Simulation summary

Crystal	Symmetry	Case	Theory	Remark	Result
oxidative addition NiCl<sub>2</sub>(g) + CH<sub>3</sub>CH<sub>2</sub>I(g) → Ni(C<sub>2</sub>H<sub>5</sub>)Cl<sub>2</sub>I(g)	-	-	ωB97M-V//ωB97X-D3(BJ)	-	ratio of the Eckart tunneling-corrected to the uncorrected rate constant for the highest TS at 100 °C 1; ratio of the Eckart tunneling-corrected to the uncorrected rate constant for the highest TS at 200 °C 1; ratio of the Eckart tunneling-corrected to the uncorrected rate constant for the highest TS at 300 °C 1; ratio of the Eckart tunneling-corrected to the uncorrected rate constant for the highest TS at 400 °C 1
interfacial Na in the Cu(111)/N-TiN(111) coincidence interface (N-terminated TiN)	-	interfacial solute density of one atom per 0.66 nm², 4:3 surface cells in coincidence at 30°, TiN side strained by -2.4% and -2.4%	r²SCAN	this method missed its lab check; an idealized interface, with no sites tried inside the TiN; the two sides sheared, so it depends on the coverage	solute-induced change in the work of separation per solute atom in the Rice-Wang model, solute on the Cu side after fracture (negative = embrittling) -1.34 eV; change in work of separation per unit area (solute on the Cu fracture surface) -0.32 J/m^2
the reaction CHCHNH2* → CHCHNH* + H* on Co/Si-terminated CoSi2(110)	-	-	rev-vdW-DF2	-	TS N···H distance (bond cleavage) 1.38 Å; absolute value of the transition-state imaginary frequency, frozen slab 1197 cm-1; total net Bader charge of the adsorbed species in the TS geometry -0.83 e; zero-point energy correction to the forward activation energy -0.19 eV
gas-phase dissociative electron attachment e⁻ + Cu(dmae)2 → Cu(dmae) + dmae⁻	-	dmae: 2-dimethylaminoethoxo	ωB97M-V//ωB97X-D3(BJ)	not checked against measurements	0 K thermochemical threshold energy 1.91 eV
otherwise clean Ge(001)-(2×1) surface	-	reaction GeCl3* → GeCl2* + Cl* (decomposition of an adsorbed fragment; the group's Cl moves to a surface Ge atom that is two bonds from its site, and its Ge atom bonds to a surface Ge atom that is two bonds from its site) at the two atoms of one dimer (Ge-GeCl3 and Ge-Cl), 2.56 nm² simulation cell	rev-vdW-DF2//r2SCAN+rVV10	not checked against measurements	ΔE<sub>r</sub> to the product at the lowest-energy site found -0.38 eV
beta-trisilicon tetranitride	-	hafnium substitutional on silicon paired with a nitrogen monovacancy, N site with 3 Si ligands, mean bond length 1.73 Å, net spin moment 0 μB when the charge is +1 and 1 μB when it is 0	HSE06	such values missed their lab check	lattice relaxation energy in charge state +1, starting from the relaxed structure of charge state 0 0.83 eV; Huang–Rhys factor S for relaxation in charge state +1 from the geometry of charge state 0 21; accepting-mode phonon energy ħΩ for charge state +1, along the +1/0 configuration coordinate 33 meV; lattice relaxation energy in charge state 0, starting from the relaxed structure of charge state +1 0.88 eV; Huang–Rhys factor S for relaxation in charge state 0 from the geometry of charge state +1 21; accepting-mode phonon energy ħΩ for charge state 0, along the +1/0 configuration coordinate 35 meV
interstitial B at the coincidence interface of C54 TiSi2(001) with N-terminated wurtzite AlN(000-1)	-	most stable interstitial site, one solute atom per 0.79 nm², matched at 4:9 surface cells, rotated by 0.1°, AlN strained by 2.5% and 1.9%, with a the shortest axis and c the longest	r²SCAN	not checked against measurements; an idealized interface, with no sites tried inside the AlN	ΔE<sub>seg</sub> (bulk interstitial reference in TiSi<sub>2</sub>, negative = segregation favored) -1.97 eV
In<sub>3</sub>AlAs<sub>4</sub>	P-43m	bismuth substitutional on indium, alloy with ordered site occupancies	r2SCAN+rVV10	-	net atomic charge of Bi from Bader analysis, defect charge state +2 0.63 e; net atomic charge of Bi from Bader analysis, defect charge state +1 0.67 e; net atomic charge of Bi from Bader analysis, defect charge state 0 0.72 e
amorphous multicomponent oxide with In, Ga and Zn cations in a mole ratio of 1:2:1	-	O atom (bonded to 2 In and 1 Ga; 3.80 Å from the defect) at an O vacancy with one H 3.9 Å away (charge -1; as H on metal; the missing O was bonded to 1 In, 2 Ga and 1 Zn; the metals nearest to the vacant site are Ga at 1.8 Å, In at 2.0 Å, In at 2.2 Å, Zn at 2.5 Å and In at 3.2 Å)	r²SCAN	not checked against measurements; a learned potential made the glass; the structure isn't a minimum in HSE06; metals trap two of the electrons, and in HSE06 such forms are almost never as stable as charge +1; without the cell's charged background, about 0.2 eV higher per unit of positive charge; with the core hole its sign may differ	initial-state O 1s core-level shift (CLS) from the mean O binding energy in the defect-free film -0.34 eV; initial-state oxygen 1s core-electron binding energy minus that of the same atom without the defect -0.05 eV
hydroxylated α-Al2O3(0001), with 15.3 bridging OH per nm²	-	band of the wag of CH2 bonded to two C (one mode per cell) at the reacting site after the step Ru(chd)(CO)3 → Ru(chd)(CO)2* + CO (chd = 1,3-cyclohexadiene), 1.4 nm² cell	rev-vdW-DF2	such values missed their lab check in r2SCAN+rVV10; the product may have lower forms	band position (harmonic approximation) 1301 cm-1
hydroxylated monoclinic HfO2(-111), with 2.3 terminal OH and 2.3 bridging OH per nm²	-	surface O atom (bonded to 3 Hf, and to Hf of the adsorbate; 1.4 Å below the adsorbate-free surface's top heavy atom) beside the adsorbed product of the step O-HfBr3* + H2O → O-HfBr2(OH)* + HBr (earlier: HfBr4 binds at O-H and loses Br as HBr), coverage 0.76 per nm²	HSE06 ΔSCF on r2SCAN+rVV10 geometries	its lab check passed, but had no case like this; the product may have lower forms	O 1s BE (vs. E<sub>vac</sub> of the adsorbate-free surface, one-point calibration to experiment) 535.10 eV; O 1s core-level shift with respect to the substrate line -0.10 eV
niobium disilicide	P6<sub>2</sub>22	C40-type, sheared along [0001] on the (11-20) plane, remaining stresses relaxed to zero	r²SCAN	-	lowest Christoffel eigenvalue ρv² over all propagation directions at 14% shear strain 101.6 GPa; lowest Christoffel eigenvalue ρv² over all propagation directions at 17.5% shear strain 69.4 GPa
near-interfacial V_Si center in a Si<sub>2</sub>N<sub>2</sub>O-on-Si(001) stack	-	Δz = 5.2 Å into Si from interface 1, site with coordination 4 (all Si)	TASK	one site in one model; a nearby site is lower; a lower state of another sort isn't counted; the same calculation in HSE06 missed its lab check	E(0/-1) − E<sub>V</sub>, with E<sub>V</sub> of Si 0.85 eV; E(-1/-2) − E<sub>V</sub>, with E<sub>V</sub> of Si 0.97 eV
reaction Ru(C6H6)(chd)(g) + 31/3 O3(g) → Ru(s) + 12 CO2(g) + 7 H2O(g)	-	chd: 1,3-cyclohexadiene	rev-vdW-DF2	this method missed its lab check, putting depositions too far uphill	ΔE<sub>el</sub> for the reaction -78.71 eV; free energy change of the reaction at 200 °C, 1 bar of each gas -83.43 eV; free energy change of the reaction at 300 °C, 1 bar of each gas -84.51 eV; free energy change of the reaction at 400 °C, 1 bar of each gas -85.58 eV
titanium trialuminide	I4/mmm	niobium substitutional on aluminum, energetically preferred site among the inequivalent ones	RPBE on r2SCAN geometries	not checked against measurements	defect formation energy of dissolved Nb, chemical potentials fixed by bulk Nb and bulk Al 0.55 eV
an antiparallel bilayer of CdI2-type CaBr2 in AbC AcB stacking	-	sites lettered from the bottom, anions in capitals	rev-vdW-DF2 with spin-orbit coupling	not checked against measurements	V<sub>top</sub> − V<sub>bottom</sub> (mean electrostatic potential at each layer's atoms) -33.0 mV
TeO<sub>2</sub> in the amorphous state	-	reaction Te-O + HF → Te-F + H-O of one molecule with one Te-O bond, for the bond with the lowest-energy transition state found	rev-vdW-DF2 on r2SCAN+rVV10 geometries	barely checked against measurements; a learned potential made the glass; probably about 0.2 eV too low, to judge by coupled cluster on molecules; the molecule may have easier ways to react	E<sub>TS</sub> − E(lowest state of the molecule beside the bond) 0.44 eV
O<sub>2</sub>(ads) → 2 O(ads) on Cp-covered Ir(111) (1.9 Cp nm⁻²)	-	periodic surface cell of 1.61 square nanometres	harmonic transition-state theory on r2SCAN+rVV10//rev-vdW-DF2	the same calculation in rev-vdW-DF2 missed its lab check on clean surfaces' barriers; the layer has a lower arrangement that the search missed; any barrier to entering the layer is left out	decadic logarithm of the reactive sticking coefficient at 300 °C in the absence of blocking by the layer 0.0
amorphous multicomponent oxide with In, Ga and Zn cations in a mole ratio of 1:3:2	-	O atom (bonded to 2 Ga and 1 Zn; 3.24 Å from the defect) at interstitial H (charge +1; as a hydroxyl; nearest metals Zn at 2.2 Å, Zn at 2.4 Å, In at 2.6 Å, Zn at 2.6 Å and Ga at 2.9 Å)	LAK on r2SCAN geometries	such values missed their lab check; a learned potential made the glass	oxygen-17 quadrupolar coupling C_Q 4.61 MHz
Σ3 (112)[1-10] symmetric tilt CSL boundary in CsCl-type NiAl with Ni substituted by Ta	-	replacing the least crowded nickel atom, one solute atom for every 0.80 nm²	r²SCAN	not checked against measurements	ΔE<sub>seg</sub> from a substitutional site in bulk NiAl (negative = attractive) -0.85 eV
zinc-blende indium monophosphide	-	gold in an interstitial position, at the lowest point of the migration energy curve	HSE06	a rival form or path lies close; the same calculation in r2SCAN missed its lab check	lowest principal elastic dipole moment at charge +1 and E<sub>F</sub> = E<sub>v</sub> (positive sign: defect expands the lattice) 7.8 eV; elastic dipole tensor, middle principal component, q = +1, E<sub>F</sub> at VBM, positive if the defect expands the lattice 8.4 eV; highest principal component of the elastic dipole tensor, P<sub>max</sub> (charge state +1, Fermi level at the valence band maximum, positive for expansion of the host) 8.4 eV
amorphous In-Ga-Zn oxide (In:Ga:Zn = 1:4:1)	-	O atom (neighbours Ga at 1.88 Å (which has 4 O), Ga at 1.96 Å (5 O), Ga at 2.02 Å (5 O); 2.61 Å from the defect) at an O vacancy (charge +2; the missing O was bonded to 1 In and 2 Ga; nearest metals In at 1.8 Å, Ga at 2.2 Å, Ga at 2.5 Å, In at 3.2 Å and Ga at 3.5 Å), 1 eV broadening, energy scale calibrated to ZnO's measured peak	r2SCAN with half a core hole	such values missed their lab check; a learned potential made the glass; includes a lasting rearrangement of the glass	E<sub>onset</sub> (O K-edge, σ = 0.25 Mb) 532.26 eV; center of gravity of the O K-edge absorption from 528 to 548 eV 538.82 eV; 1st peak energy in O K-XANES (of 4 peaks) 534.1 eV; O K-edge XAS peak position (peak 2 of 4) 536.2 eV; O K-edge absorption peak energy (3rd of 4 peaks) 539.3 eV; O K-edge NEXAFS peak position (4th of 4) 541.0 eV
Zr(NEtMe)4 adsorbed on Si0.5Ge0.5(100), with OH on each dimer's Si and H on its Ge, on alternate sides of the row	-	adsorbed as the whole molecule, 0.41 per square nanometre	RPBE-D3//r2SCAN+rVV10	not checked against measurements; one random arrangement of the alloy; at best metastable, as a reacted form is lower in r2SCAN+rVV10	adsorption energy, negative when adsorption is favourable -1.01 eV
tantalum disilicide	P6<sub>2</sub>22	S bound to the Si vacancy, S coordination: 5 Ta + 7 Si	r²SCAN	-	shortest sulfur-tantalum distance 2.55 Å; shortest sulfur-silicon distance 2.66 Å; d(S–V_Si) with the vacancy at the nearest ideal Si site 0.06 Å
P diffusion along the Σ11 (113)[1-10] symmetric tilt grain boundary in fcc Rh	-	-	GGA-PBEsol	the same calculation in r2SCAN missed its lab check	migration barrier of the P_Rh–V_Rh complex in the [1-10] direction 1.18 eV; migration barrier of the P_Rh–V_Rh complex in the [33-2] direction 1.39 eV; activation energy for migration of the P interstitial or interstitialcy along [1-10] 2.32 eV; activation energy for migration of the P interstitial or interstitialcy along [33-2] 2.87 eV
interstitial H near the interface of Al2O3 on cation-terminated In0.5Ga0.5As(001)	-	4.4 Å into the amorphous Al2O3 from interface 1, the upper cation-terminated (001) face of In0.5Ga0.5As against Al2O3, bonded to 1 O at charge +1, bonded to 1 Al at charge -1	TASK	one site in one model; not converged with the cell's size; its depth differs with its charge; the same calculation in HSE06 missed its lab check	U_eff (q = 0) -4.40 eV
amorphous SrTiO3	-	reaction Sr-O + HCl → Sr-Cl + H-O of one molecule with one Sr-O bond, mean over 3 typical bonds	PBE0-D3(BJ) on r2SCAN+rVV10 geometries	the same calculation in r2SCAN+rVV10 missed its lab check on reaction energies; a learned potential made the glass; the search is unsure in glasses with a metal; at some sites the attacked bond doesn't fully break; at some sites it includes a lasting rearrangement of the glass	product-state energy with the free molecule plus empty glass as the zero of energy (negative = more stable) -0.47 eV
molybdenum monophosphide	P-6m2	vacancy-assisted palladium migration, occupying the Mo lattice site, associated with a missing Mo atom	optB86b-vdW on r2SCAN geometries	not checked against measurements; a structure wasn't relaxed in its final electronic state	vacancy–solute binding energy, positive for attraction 0.20 eV
amorphous HfO2 on amorphous InGaZn4O7	-	O atom (bonded to 1 Si at 1.70 Å, 1 Ga at 1.99 Å and 1 In at 2.14 Å; bonded to the added Si; 3.3 Å into the amorphous InGaZn4O7 from the interface) at Si on Zn's site with added H (charge +3; 3.7 Å into the amorphous InGaZn4O7 from the interface) in a stack	r2SCAN ΔSCF on HSE06 geometries	atoms' shifts narrowly missed their lab check; one small model of the interface; includes a wider rearrangement of the stack	defect-induced shift in the O 1s binding energy of the same atom 2.08 eV
the reaction AlF* → Al* + F* on Al-terminated D023-ZrAl3(110)	-	-	rev-vdW-DF2	this method puts whole depositions too far uphill	reaction energy relative to isolated adsorbed species, without coadsorbate interactions -0.29 eV
Pt grown on Pt(111) by thermal MeCpPtMe3/H<sub>2</sub>O<sub>2</sub> ALD	-	doses: 10 Pa for 2 s then 100 Pa for 10 s, with 5 s purges	a mean-field microkinetic model on rev-vdW-DF2 (worse than guessing on published processes)	this model missed its lab check; the model has no sink for the precursor's carbon, so any that stays limits growth; saturation is unsure, as dense layers rebuild the surface; the precursor may go on decomposing, so the real window may end far lower; the film may be impure	low-temperature edge of the ALD window for temperatures scanned from 50 to 400 °C 175 °C
biaxially strained (+3.0%) clean Si(001)-(2×1)	-	neutral N atom on Si's site, 2.51 nm² simulation cell	r2SCAN+rVV10	a bare dimer is flat rather than buckled in some state; a structure isn't fully relaxed; includes a rearrangement of the surface; on this stretched face a flat dimer may be lower	average bond length between N in the outermost atomic layer and its host neighbors 1.83 Å; mean N–host bond distance at a fourth-layer site between the dimer rows 1.85 Å; mean nitrogen–host bond length in the fourth atomic layer under a dimer row 1.83 Å